First-principles data

* layered LiCoO2 (space group R-3m): PBE0 highest phonon at Γ with LO-TO splitting 740 cm⁻¹
* rock-salt PbTe (space group Fm-3m): HSE06+D3 highest phonon at Γ with LO-TO splitting 125 cm⁻¹, LO phonon at Γ 125 cm⁻¹ [experimental value: zone-centre LO phonon = 110 cm⁻¹]
* NaI (space group Fm-3m): B3LYP highest phonon at Γ with LO-TO splitting 160 cm⁻¹, LO phonon at Γ 160 cm⁻¹ [experimental value: zone-centre LO phonon = 176 cm⁻¹ (NaCl type)]
* rock-salt CaS (space group Fm-3m): PBE highest phonon at Γ with LO-TO splitting 335 cm⁻¹, LO phonon at Γ 335 cm⁻¹ [experimental value: zone-centre LO phonon = 342 cm⁻¹]
* α-Sn (space group Fd-3m): r²SCAN0 (remark: the same as without the splitting, since it has no polar mode) highest phonon at Γ with LO-TO splitting 204 cm⁻¹ [experimental value: zone-centre LO phonon = 6 THz (α (diamond type))]
* tetragonal potassium hydrogen fluoride: r²SCAN+rVV10 highest phonon at Γ with LO-TO splitting 1714 cm⁻¹
* rock salt magnesium sulphide: HSE06 highest phonon at Γ with LO-TO splitting 407 cm⁻¹, LO phonon at Γ 407 cm⁻¹ [experimental value: zone-centre LO phonon = 430 cm⁻¹ (NaCl type)]
* cubic SrTiO3 (space group Pm-3m): PBE0 highest phonon at Γ with LO-TO splitting 786 cm⁻¹
* tetragonal AGS: PBE highest phonon at Γ with LO-TO splitting 365 cm⁻¹
* calomel (dimercury dichloride): RPBE (remark: it relaxed far from the starting structure) highest phonon at Γ with LO-TO splitting 303 cm⁻¹
* xenotime holmium orthophosphate: PBEsol highest phonon at Γ with LO-TO splitting 1164 cm⁻¹
* Ba2YCu3O7 (space group Pmmm): SCAN (remark: the same as without the splitting, since it is a metal in SCAN) highest phonon at Γ with LO-TO splitting 581 cm⁻¹
* cesium hexafluorohafnate (space group P3̄m1, No. 164): PBE+D3 highest phonon at Γ with LO-TO splitting 560 cm⁻¹
* wurtzite aluminum nitride (space group P6₃mc, No. 186): HSEsol highest phonon at Γ with LO-TO splitting 940 cm⁻¹ [experimental value: zone-centre LO phonon = 910 cm⁻¹]
* KV₄O₁₀ (space group Cmcm, No. 63): BLYP (remark: it relaxed far from the starting structure; the same as without the splitting, since it is a metal in BLYP) highest phonon at Γ with LO-TO splitting 1023 cm⁻¹
* lithium trivanadate (space group P2₁/m, No. 11): HSE06 highest phonon at Γ with LO-TO splitting 1117 cm⁻¹
* inverse spinel NiFe2O4 (space group Imma): LDA (remark: the same as without the splitting, since it is a metal in LDA) highest phonon at Γ with LO-TO splitting 652 cm⁻¹
* zinc blende gallium antimonide (space group F4̄3m, No. 216): HSE06 highest phonon at Γ with LO-TO splitting 235 cm⁻¹, LO phonon at Γ 235 cm⁻¹ [experimental value: zone-centre LO phonon = 29.2 meV (electron tunneling)]
* tungsten(VI) oxytetrachloride (space group I4, No. 79): HSE06+D3 (remark: D3 may have made this false) highest phonon at Γ with LO-TO splitting 961 cm⁻¹
* Nb₂AlC MAX phase (space group P6₃/mmc, No. 194): AM05 (remark: the same as without the splitting, since it is a metal in AM05) highest phonon at Γ with LO-TO splitting 659 cm⁻¹
* cubic potassium tantalum oxide: revPBE+D3 highest phonon at Γ with LO-TO splitting 782 cm⁻¹
* MgAl2O4 spinel (space group Fd-3m): r²SCAN0 highest phonon at Γ with LO-TO splitting 884 cm⁻¹
* B3 aluminium phosphide: HSE06+D3 highest phonon at Γ with LO-TO splitting 521 cm⁻¹, LO phonon at Γ 521 cm⁻¹ [experimental value: zone-centre LO phonon = 499 cm⁻¹ (zincblende, 298 K)]
* Be (space group P63/mmc): AM05 (remark: the same as without the splitting, since it has no polar mode) highest phonon at Γ with LO-TO splitting 711 cm⁻¹